Calculated properties

Compound	Case	Functional	Remark	Result
ZnO (space group P63mc) doped with 2.6×10²¹ cm⁻³ Pb (6.25% of the Zn sublattice)	without spin-orbit coupling, periodic arrangement of neutral dopant atoms, undoped bulk r2SCAN cell dimensions	LAK on r2SCAN geometries	not checked against measurements	shift on doping of the lowest level into which the valence band edge splits -0.500 eV; spectral weight of the lowest level into which the valence band edge splits 8 %; shift on doping of the second-lowest level into which the valence band edge splits 0.075 eV; spectral weight of the second-lowest level into which the valence band edge splits 76 %
AlP (F-43m) at 6.25% Zn occupancy of the Al site (1.5×10²¹ Zn atoms per cm³)	without spin-orbit coupling, periodic arrangement of neutral dopant atoms, undoped bulk r2SCAN cell dimensions	TASK on r2SCAN geometries	not checked against measurements	shift on doping of the lowest level into which the valence band edge splits -0.568 eV; spectral weight of the lowest level into which the valence band edge splits 9 %; shift on doping of the second-lowest level into which the valence band edge splits 0.209 eV; spectral weight of the second-lowest level into which the valence band edge splits 88 %
Hg-doped GaAs (F-43m, 3.4×10²⁰ cm⁻³, 1.56% of Ga sites substituted)	without spin-orbit coupling, periodic arrangement of neutral dopant atoms, undoped bulk r2SCAN cell dimensions	TASK on r2SCAN geometries	not checked against measurements	shift on doping of the lowest level into which the valence band edge splits -0.369 eV; spectral weight of the lowest level into which the valence band edge splits 15 %; shift on doping of the second-lowest level into which the valence band edge splits 0.117 eV; spectral weight of the second-lowest level into which the valence band edge splits 84 %
Zn₂SnO₄ (P₄₁₂₂) doped with 1.5×10^21 cm^-3 Ti on Sn sites (12.5% substitution)	without spin-orbit coupling, periodic arrangement of neutral dopant atoms, undoped bulk r2SCAN cell dimensions	r²SCAN	not checked against measurements	shift on doping of the lowest level into which the valence band edge splits -0.011 eV; spectral weight of the lowest level into which the valence band edge splits 71 %; shift on doping of the second-lowest level into which the valence band edge splits 0.057 eV; spectral weight of the second-lowest level into which the valence band edge splits 20 %
3C-SiC:Pb (F-43m, 1.56% of Si sites, [Pb] = 7.6×10²⁰ cm⁻³)	without spin-orbit coupling, periodic arrangement of neutral dopant atoms, undoped bulk r2SCAN cell dimensions	HSE06 on r2SCAN geometries	not checked against measurements	shift on doping of the lowest level into which the valence band edge splits -0.342 eV; spectral weight of the lowest level into which the valence band edge splits 12 %; shift on doping of the second-lowest level into which the valence band edge splits 0.043 eV; spectral weight of the second-lowest level into which the valence band edge splits 86 %
N-doped 2H-MoTe₂ (P63/mmc, 6.25% of Te sites substituted, 1.6×10²¹ cm⁻³)	bulk layered host at its undoped r2SCAN+rVV10 lattice constants, regularly spaced neutral dopants, without spin-orbit effects	r2SCAN on r2SCAN+rVV10 geometries	not checked against measurements	shift on doping of the lowest level into which the valence band edge splits -0.307 eV; spectral weight of the lowest level into which the valence band edge splits 63 %; shift on doping of the second-lowest level into which the valence band edge splits 1.235 eV; spectral weight of the second-lowest level into which the valence band edge splits 11 %; shift on doping of the third-lowest level into which the valence band edge splits 1.577 eV; spectral weight of the third-lowest level into which the valence band edge splits 12 %
O-doped SiGe (F-43m, 7.3×10²⁰ cm⁻³, 3.12% of Si sites substituted)	ordered alloy at its undoped r2SCAN lattice constants, regularly spaced neutral dopants with local 3m symmetry, without spin-orbit effects	r²SCAN	not checked against measurements; another form is close in energy, and other methods may prefer it	shift on doping of the lowest level into which the valence band edge splits -0.121 eV; spectral weight of the lowest level into which the valence band edge splits 81 %; shift on doping of the second-lowest level into which the valence band edge splits 0.606 eV; spectral weight of the second-lowest level into which the valence band edge splits 9 %
boron-doped P6₃mc ZnO with 1.39% substitution on the zinc sublattice (5.9×10²⁰ dopant atoms/cm³)	periodically repeated neutral dopants, lattice constants fixed at the undoped r2SCAN values, no SOC	r²SCAN	not checked against measurements	shift on doping of the lowest level into which the valence band edge splits -0.290 eV; spectral weight of the lowest level into which the valence band edge splits 12 %; shift on doping of the second-lowest level into which the valence band edge splits 0.008 eV; spectral weight of the second-lowest level into which the valence band edge splits 81 %